Simulation summary

a Si vacancy near the interface of SiO2 on 4H-SiC(11-20), 5.3 Å into the 4H-SiC from interface 1, at a site bonded to 4 C by hybrid DFT (HSE06) (remark: one site in one model; a metastable level; the defect moves or rebonds away from this site; this method missed its lab check; includes rebonding) → optical transition level for charge 0 → -1 above E_V of 4H-SiC 3.08 eV, Franck-Condon shift in the final state of the 0 → -1 charge transition 1.10 eV, optical transition level for charge -1 → 0 above E_V of 4H-SiC 1.04 eV, Franck-Condon shift in the final state of the -1 → 0 charge transition 0.93 eV, offset ΔQ of the potential energy minima in the configuration coordinate diagram, 0/-1 9.7 amu^½ Å